| crystal | case | theory | remark | Marcus capture barrier (hole capture at charge -1) [eV] |
|---|---|---|---|---|
| Si | fluorine–vacancy complex (F_{i}–V_{Si}), net magnetization 1 μB (q = 0), 2 μB (q = -1) | DD-r²SCAN | a lower electronic state was found; the spin is unsure; other motions may carry the capture; such barriers missed their lab check, and real ones can be far lower | 0.74 |